Q: What does r2SCAN+rVV10 with HSE06 band edges give for cubic CaF2 (110) on top of tetragonal XeF2 (110)?
A: The valence offset (film less substrate) is -0.623 eV and the conduction offset (film less substrate) is 4.99 eV.

Task: estimate the r2SCAN+rVV10 with HSE06 band edges result for C2/m Ga2O3(100) on R-3 Y6WO12(11-20).
Answer: valence offset (film less substrate) -1.62 eV and conduction offset (film less substrate) -1.87 eV